First-principles data

chlorine substituting for oxygen in amorphous InGaZnO$_4$ with a low density of 5.53 g/cm³, parent site O, CN = 4: Ga (1.87 Å), In (2.11, 2.24, 2.42 Å) / HISS (remark: a learned potential made the glass; not checked against measurements; one site in one model; includes a lasting rearrangement of the glass) / V_O filling energy per ½Cl$_2$ (charge 0 vacant, +1 occupied, ε$_F$ at the CBM, negative if energy is released) -0.84 eV / V_O filling energy per ½Cl$_2$ (charge +2 vacant, +1 occupied, ε$_F$ at the CBM, negative if energy is released) -1.82 eV